Simulation summary

Q: What does Boltzmann equation in the hybrid HSE06 give for Zn$_{4}$Se$_{3}$S (R3m)?
A: The off-diagonal share of the lattice thermal conductivity at room temperature in an HSE06 BTE calculation is 2.00 %, the ratio of maximum to minimum directional lattice thermal conductivity at room temperature from the Boltzmann transport equation with HSE06 is 1.14, the HSE06 Boltzmann-transport lattice thermal conductivity κ$_{l}$ along the poorest-conducting direction at room temperature is 13.64 W/(m K), the average phonon broadening relative to mode frequency at room temperature from the BTE with the HSE06 hybrid functional is 1.40 % and the Tr(κ$_{ph}$)/3 at room temperature at the HSE06 level is 14.87 W/(m K).

Task: estimate the Boltzmann equation in the hybrid HSE06 result for Mg$_{2}$InSbN$_{4}$ (Pmn2$_{1}$).
Answer: off-diagonal share of the lattice thermal conductivity at room temperature in an HSE06 BTE calculation 0.22 %, ratio of maximum to minimum directional lattice thermal conductivity at room temperature from the Boltzmann transport equation with HSE06 1.60, HSE06 Boltzmann-transport lattice thermal conductivity κ$_{l}$ along the poorest-conducting direction at room temperature 39.10 W/(m K), mean relative phonon linewidth at room temperature (HSE06) 0.4 % and average κ$_{L}$ at room temperature (HSE06, BTE) 50.50 W/(m K)

Q: What does Boltzmann equation in the hybrid HSE06 give for PtVO$_{4}$ (I4$_{1}$md)?
A: The off-diagonal share of the lattice thermal conductivity at room temperature in an HSE06 BTE calculation is 2.22 % and the average phonon broadening relative to mode frequency at room temperature from the BTE with the HSE06 hybrid functional is 1.20 %.

Q: What does Boltzmann equation in the hybrid HSE06 give for weberite-type Y$_{3}$TaO$_{7}$ (C222$_{1}$)?
A: The off-diagonal share of the lattice thermal conductivity at room temperature in an HSE06 BTE calculation is 22.43 %, the ratio of maximum to minimum directional lattice thermal conductivity at room temperature from the Boltzmann transport equation with HSE06 is 1.47, the HSE06 Boltzmann-transport lattice thermal conductivity κ$_{l}$ along the poorest-conducting direction at room temperature is 2.46 W/(m K), the average phonon broadening relative to mode frequency at room temperature from the BTE with the HSE06 hybrid functional is 3.66 % and the Tr(κ$_{ph}$)/3 at room temperature at the HSE06 level is 2.88 W/(m K).

Q: What does Boltzmann equation in the hybrid HSE06 give for InAl(BO$_{3}$)$_{2}$ (R$\bar{3}$)?
A: The off-diagonal share of the lattice thermal conductivity at room temperature in an HSE06 BTE calculation is 2.00 %, the ratio of maximum to minimum directional lattice thermal conductivity at room temperature from the Boltzmann transport equation with HSE06 is 1.18, the HSE06 Boltzmann-transport lattice thermal conductivity κ$_{l}$ along the poorest-conducting direction at room temperature is 15.84 W/(m K), the average phonon broadening relative to mode frequency at room temperature from the BTE with the HSE06 hybrid functional is 0.80 % and the Tr(κ$_{ph}$)/3 at room temperature at the HSE06 level is 17.74 W/(m K).

When Lu2SiO5 (C2/c) is measured, the thermal conductivity is 4.9 W/(m K) (monoclinic, single crystal, 303 K, undoped).
Task: estimate the Boltzmann equation in the hybrid HSE06 result for X2-Lu2SiO5 (C2/c).
Answer: off-diagonal share of the lattice thermal conductivity at room temperature in an HSE06 BTE calculation 10.84 %, ratio of maximum to minimum directional lattice thermal conductivity at room temperature from the Boltzmann transport equation with HSE06 1.31, HSE06 Boltzmann-transport lattice thermal conductivity κ$_{l}$ along the poorest-conducting direction at room temperature 2.88 W/(m K), average phonon broadening relative to mode frequency at room temperature from the BTE with the HSE06 hybrid functional 1.86 % and Tr(κ$_{ph}$)/3 at room temperature at the HSE06 level 3.46 W/(m K)

Task: estimate the Boltzmann equation in the hybrid HSE06 result for Cu$_{2}$CdSiSe$_{4}$ (Pmn2$_{1}$).
Answer: off-diagonal share of the lattice thermal conductivity at room temperature in an HSE06 BTE calculation 4.25 %, ratio of maximum to minimum directional lattice thermal conductivity at room temperature from the Boltzmann transport equation with HSE06 1.43, HSE06 Boltzmann-transport lattice thermal conductivity κ$_{l}$ along the poorest-conducting direction at room temperature 2.30 W/(m K), average phonon broadening relative to mode frequency at room temperature from the BTE with the HSE06 hybrid functional 3.66 % and Tr(κ$_{ph}$)/3 at room temperature at the HSE06 level 2.91 W/(m K)

Experiment gives MgSnO3 (phase not stated) a thermal conductivity of 0.0761 W/(cm K) (317.3 K, bulk density 5.18 g/cm3, water absorption 0.26%).
Q: What does Boltzmann equation in the hybrid HSE06 give for ilmenite-type magnesium metastannate (R$\bar{3}$)?
A: The off-diagonal share of the lattice thermal conductivity at room temperature in an HSE06 BTE calculation is 2.33 %, the ratio of maximum to minimum directional lattice thermal conductivity at room temperature from the Boltzmann transport equation with HSE06 is 1.10, the HSE06 Boltzmann-transport lattice thermal conductivity κ$_{l}$ along the poorest-conducting direction at room temperature is 11.99 W/(m K), the average phonon broadening relative to mode frequency at room temperature from the BTE with the HSE06 hybrid functional is 1.35 % and the Tr(κ$_{ph}$)/3 at room temperature at the HSE06 level is 12.8 W/(m K).

Q: What does Boltzmann equation in the hybrid HSE06 give for La$_{2}$(CN$_{2}$)NCl (Cmmm)?
A: The off-diagonal share of the lattice thermal conductivity at room temperature in an HSE06 BTE calculation is 10.85 %, the ratio of maximum to minimum directional lattice thermal conductivity at room temperature from the Boltzmann transport equation with HSE06 is 2.62, the HSE06 Boltzmann-transport lattice thermal conductivity κ$_{l}$ along the poorest-conducting direction at room temperature is 1.78 W/(m K), the average phonon broadening relative to mode frequency at room temperature from the BTE with the HSE06 hybrid functional is 2.69 % and the Tr(κ$_{ph}$)/3 at room temperature at the HSE06 level is 2.84 W/(m K).

Q: What does Boltzmann equation in the hybrid HSE06 give for bismuth dioxide (BiO$_{2}$) (C2/c)?
A: The off-diagonal share of the lattice thermal conductivity at room temperature in an HSE06 BTE calculation is 7.02 %, the ratio of maximum to minimum directional lattice thermal conductivity at room temperature from the Boltzmann transport equation with HSE06 is 1.53, the HSE06 Boltzmann-transport lattice thermal conductivity κ$_{l}$ along the poorest-conducting direction at room temperature is 3.53 W/(m K), the average phonon broadening relative to mode frequency at room temperature from the BTE with the HSE06 hybrid functional is 2.49 %, the average κ$_{L}$ at room temperature (HSE06, BTE) is 4.19 W/(m K) and the HSE06 mean lattice thermal conductivity κ$_{lat}$ at room temperature including boundary scattering in 20 nm grains is 2.2 W/(m K).

Task: estimate the Boltzmann equation in the hybrid HSE06 result for Li3Ni5O10 (P1).
Answer: off-diagonal share of the lattice thermal conductivity at room temperature in an HSE06 BTE calculation 7.89 % and average phonon broadening relative to mode frequency at room temperature from the BTE with the HSE06 hybrid functional 2.14 %

Task: estimate the Boltzmann equation in the hybrid HSE06 result for ZrVO4 (P2/c).
Answer: off-diagonal share of the lattice thermal conductivity at room temperature in an HSE06 BTE calculation 6.33 % and mean relative phonon linewidth at room temperature (HSE06) 1.9 %